Simulation summary

Compound & Symmetry & Functional & Modulus of rigidity (Hill average) [GPa] & Polycrystalline Young's modulus (Hill) [GPa] & Elastic constant C$_{11}$ [GPa] & Elastic constant C$_{12}$ [GPa] & Elastic constant C$_{44}$ [GPa] & Γ-point frequency of the computational cell's topmost phonon branch [cm⁻¹] \\
\hline
NaPb4B3N6 & Im-3m & PET-OMAD-S (machine-learned potential) & 50.34 & 123.9 & 168.7 & 30.52 & 40.66 & 1636 \\